DFT results

Calculations on the second configuration of a (10-13) grain boundary in ruthenium with two vacancies (expanded site and compressed site) in a cell enlarged by a factor of 2 with PET-MAD (a learned potential) yield a segregation energy normalized by the number of defects of -0.265 eV, a γGB of 2.35 J/m2 and a grain boundary excess volume of 0.511 Å.
With HSE06 (VASP, on a learned potential's structure), we obtain for the interfacial Se diffusion step in Si(001)/SiO2 (model B, entry 21, path Si⁰→Si²⁺→O, r(Si-Si) = 2.35 Å, θ(Si-O-Si) = 142°, strain = -1.5%) a total-energy change for the migration step of 2.69 eV and an Em of 3.59 eV.
With PET-MAD (a learned potential), we obtain for amorphous SiO2 (structure E, charge -1) with F migrating along O-Si⁴⁺-O around site 31 (Si-O-Si bridge angles 120° and 120°) a defect formation energy relative to the atom in c-Si and an equally charged host of 1.29 eV and a total-energy change for the migration step of -0.196 eV.
Calculations on the P-segregated Σ5(210) boundary in Ir (interstitial position 1) with LDA (CP2K, unrelaxed, minimal basis) yield a specific GB resistivity γ of 0.4405 fΩ m².